MoSSe, freestanding sheet
functional: HSEsol
remark: doubtful
conduction band minimum below the vacuum level: 4.23 eV